Simulation summary

We ran MACE-MPA-0+D3(BJ) (machine-learned potential) on MgHgS2 (P3m1) and found that its elastic stiffness coefficient c44 is 9.56 GPa, its VRH Poisson's ratio is 0.394, its speed of sound (longitudinal, polycrystalline) is 3.839 km/s, its polycrystalline shear wave velocity is 1.604 km/s and its ΘD (elastic) is 186.8 K.

We ran PBEsol on InAlSbAs (P3m1) and found that its elastic stiffness coefficient c44 is 20.94 GPa, its VRH Poisson's ratio is 0.292, its empirical Vickers hardness estimate is 3.966 GPa, its speed of sound (longitudinal, polycrystalline) is 4.269 km/s, its polycrystalline shear wave velocity is 2.316 km/s and its ΘD (elastic) is 251.3 K.

When SrMg2Au2In2 (R-3m) is calculated with PET-MAD-S 1.6 (machine-learned potential), the elastic stiffness coefficient c44 is 17.06 GPa, the VRH Poisson's ratio is 0.332, the speed of sound (longitudinal, polycrystalline) is 3.120 km/s, the polycrystalline shear wave velocity is 1.563 km/s and the ΘD (elastic) is 181.0 K.

In experiments on LaH2 (Fm-3m), the Debye temperature is 243 K. When cubic lanthanum dihydride is calculated with HSE06, the elastic stiffness coefficient c44 is 53.73 GPa, the VRH Poisson's ratio is 0.260, the speed of sound (longitudinal, polycrystalline) is 4.733 km/s, the polycrystalline shear wave velocity is 2.697 km/s and the ΘD (elastic) is 361.5 K.

When NbTi2O6 (P312) is calculated with SevenNet-l3i5 (machine-learned potential), the elastic stiffness coefficient c44 is 50.82 GPa, the VRH Poisson's ratio is 0.348, the speed of sound (longitudinal, polycrystalline) is 7.617 km/s, the polycrystalline shear wave velocity is 3.678 km/s and the ΘD (elastic) is 554.6 K.

When Nb2Co3Al (P4/mmm) is calculated with PET-OMat-S (machine-learned potential), the elastic stiffness coefficient c44 is 81.89 GPa, the VRH Poisson's ratio is 0.334, the speed of sound (longitudinal, polycrystalline) is 5.901 km/s, the polycrystalline shear wave velocity is 2.949 km/s and the ΘD (elastic) is 415.2 K.

When CaMg2Ge2 (I4/mmm) is calculated with PET-OMat-S (machine-learned potential), the elastic stiffness coefficient c44 is 16.09 GPa, the VRH Poisson's ratio is 0.298, the speed of sound (longitudinal, polycrystalline) is 4.687 km/s, the polycrystalline shear wave velocity is 2.515 km/s and the ΘD (elastic) is 295.6 K.

We ran PET-OMat-S (machine-learned potential) on TiV3Cr8 (P-4m2) and found that its elastic stiffness coefficient c44 is 76.24 GPa, its VRH Poisson's ratio is 0.352, its speed of sound (longitudinal, polycrystalline) is 6.618 km/s, its polycrystalline shear wave velocity is 3.163 km/s and its ΘD (elastic) is 453.2 K.

We ran PET-OMat-S (machine-learned potential) on Pd2AgSn (P4/mmm) and found that its elastic stiffness coefficient c44 is 52.55 GPa, its VRH Poisson's ratio is 0.378, its speed of sound (longitudinal, polycrystalline) is 3.949 km/s, its polycrystalline shear wave velocity is 1.747 km/s and its ΘD (elastic) is 227.2 K.

When MgCo2Pd9 (I4/mmm) is calculated with PET-OMat-S (machine-learned potential), the elastic stiffness coefficient c44 is 82.21 GPa, the VRH Poisson's ratio is 0.331, the speed of sound (longitudinal, polycrystalline) is 4.602 km/s, the polycrystalline shear wave velocity is 2.311 km/s and the ΘD (elastic) is 314.5 K.

When Sc3Ag2Cu (P-3m1) is calculated with MACE-MPA-0 (machine-learned potential), the elastic stiffness coefficient c44 is 30.05 GPa, the VRH Poisson's ratio is 0.301, the speed of sound (longitudinal, polycrystalline) is 4.475 km/s, the polycrystalline shear wave velocity is 2.388 km/s and the ΘD (elastic) is 295.5 K.

Experiment gives UIr3 (Pm-3m) a Debye temperature of 293 K (AuCu3 type, polycrystal, calorimetric, low-temperature specific heat). When UIr3 (Pm-3m) is calculated with PBEsol, the elastic stiffness coefficient c44 is 146.1 GPa, the VRH Poisson's ratio is 0.302, the speed of sound (longitudinal, polycrystalline) is 4.777 km/s, the polycrystalline shear wave velocity is 2.545 km/s and the ΘD (elastic) is 335.9 K.

We ran PET-MAD-S 1.6 (machine-learned potential) on Zn4Be3Se3Te4 (R3m) and found that its elastic stiffness coefficient c44 is 28.45 GPa, its VRH Poisson's ratio is 0.258, its speed of sound (longitudinal, polycrystalline) is 4.334 km/s, its polycrystalline shear wave velocity is 2.474 km/s and its ΘD (elastic) is 285.9 K.

When VNbFe4 (F-43m) (constrained to the VReFe4 lattice) is calculated with r2SCAN (remark: doubtful: the cells may be in different spin or electronic states, so their differences needn't come from the stated change), the elastic stiffness coefficient c44 is 120.4 GPa and the max. atomic spin moment ms is 2.288 μ_B.

When HfTiCl6 (Fm-3m) is calculated with r2SCAN, the elastic stiffness coefficient c44 is 14.25 GPa, the max. atomic spin moment ms is 1.509 μ_B and the speed of sound (longitudinal, polycrystalline) is 4.977 km/s.

We ran PET-OMAD-S (machine-learned potential) on Hf2Zr2C3O (R-3m) (at 15 GPa) and found that its elastic stiffness coefficient c44 is 196.0 GPa, its VRH Poisson's ratio is 0.257, its speed of sound (longitudinal, polycrystalline) is 6.686 km/s, its polycrystalline shear wave velocity is 3.825 km/s and its ΘD (elastic) is 559.8 K.

When In5GeS4 (I4/m) is calculated with SevenNet-l3i5 (machine-learned potential), the elastic stiffness coefficient c44 is 16.37 GPa, the VRH Poisson's ratio is 0.300, the speed of sound (longitudinal, polycrystalline) is 3.471 km/s, the polycrystalline shear wave velocity is 1.855 km/s and the ΘD (elastic) is 218.7 K.

When Ta3MoCo2Cu2 (P4mm) is calculated with EAM (force field) (remark: doubtful: it relaxed to a cell whose proportions differ from the given one's by over 8%), the elastic stiffness coefficient c44 is 64.62 GPa, the VRH Poisson's ratio is 0.362, the speed of sound (longitudinal, polycrystalline) is 3.899 km/s, the polycrystalline shear wave velocity is 1.814 km/s and the ΘD (elastic) is 249.5 K.

We ran r2SCAN on MgNi2Ga (Fm-3m) and found that its elastic stiffness coefficient c44 is 97.50 GPa and its VRH Poisson's ratio is 0.353.

When Cs2CrOBr5 (I4mm) is calculated with CHGNet 0.3.0 (machine-learned potential), the elastic stiffness coefficient c44 is 2.31 GPa, the VRH Poisson's ratio is 0.403, the speed of sound (longitudinal, polycrystalline) is 1.829 km/s, the polycrystalline shear wave velocity is 0.739 km/s and the ΘD (elastic) is 76.48 K.

We ran PET-OMAD-S (machine-learned potential) on Ir5Cu (P4/mmm) and found that its elastic stiffness coefficient c44 is 200.5 GPa, its VRH Poisson's ratio is 0.239, its speed of sound (longitudinal, polycrystalline) is 5.221 km/s, its polycrystalline shear wave velocity is 3.058 km/s and its ΘD (elastic) is 421.7 K.

We ran PET-MAD-S 1.6 (machine-learned potential) on NaInSbH (P63mc) and found that its elastic stiffness coefficient c44 is 12.33 GPa, its VRH Poisson's ratio is 0.250, its speed of sound (longitudinal, polycrystalline) is 3.237 km/s, its polycrystalline shear wave velocity is 1.869 km/s and its ΘD (elastic) is 212.3 K.

We ran PET-OMAD-S (machine-learned potential) on Nb3TiC2Sn2 (P3m1) and found that its elastic stiffness coefficient c44 is 95.92 GPa, its VRH Poisson's ratio is 0.278, its speed of sound (longitudinal, polycrystalline) is 5.631 km/s, its polycrystalline shear wave velocity is 3.122 km/s and its ΘD (elastic) is 417.4 K.

When InGa2AlP4 (P-42m) is calculated with PET-MAD-S 1.6 (machine-learned potential), the elastic stiffness coefficient c44 is 55.47 GPa, the VRH Poisson's ratio is 0.261, the empirical Vickers hardness estimate is 6.432 GPa, the speed of sound (longitudinal, polycrystalline) is 5.819 km/s, the polycrystalline shear wave velocity is 3.308 km/s and the ΘD (elastic) is 393.1 K.